Calculated properties

With MS-PBEl, we obtain for Co2Pt7 (P-31m) a net magnetic moment μ of 0.6 μ_B/atom.
Calculations on Pd3FePt4 (P4/mmm) (on the lattice of Mn3FePt4) with optB88-vdW yield a net magnetic moment μ of 0.5 μ_B/atom.
With TASK, we obtain for Cs2FeBrF6 (I4/mmm) a net magnetic moment μ of 0.5 μ_B/atom.
With MS-PBEl, we obtain for CoNiCl6 (P-31m) a net magnetic moment μ of 0.1 μ_B/atom.
Calculations on RuFeZn4 (Pmmm) with LDA yield a net magnetic moment μ of 0.3 μ_B/atom.
Calculations on Fe5Si (C2/m) (ferromagnetically ordered) with optB86b-vdW yield a net magnetic moment μ of 1.7 μ_B/atom.
With rev-vdW-DF2, we obtain for TaWV2S8 (Pmm2) (AFM stacking of FM (010) layers) a net magnetic moment μ of 0.1 μ_B/atom.
Calculations on NiB2SiO6 (R-3) with BLYP yield a net magnetic moment μ of 0.2 μ_B/atom.
Calculations on Ni4Au3 (I4/mmm) with LDA yield a net magnetic moment μ of 0.3 μ_B/atom.
Calculations on Fe3Pt4In (Pmmm) (in the unit cell of Fe3Pt4Al) with LDA yield a net magnetic moment μ of 1.1 μ_B/atom.
Calculations on Hf2VTe6 (C2/m) with r²SCAN+D3(BJ) yield a net magnetic moment μ of 0.2 μ_B/atom.
Calculations on GdOH (R-3m) (-1.5% isotropic strain within the (0001) plane) with r²SCAN yield a net magnetic moment μ of 2.3 μ_B/atom.
With GAM, we obtain for IrCo2NiGa4 (R-3m) a net magnetic moment μ of 0.2 μ_B/atom.
With WC, we obtain for Ba3SrFe2Se9 (P3m1) (at p = 1.5 GPa) (remark: not the ground state) a net magnetic moment μ of 0.0 μ_B/atom.
With r²SCAN, we obtain for TiIrCoCu (F-43m) (in the unit cell of TiIrCoAl) a net magnetic moment μ of 0.2 μ_B/atom.
With TM, we obtain for ZrRuCoGe (F-43m) a net magnetic moment μ of 0.3 μ_B/atom.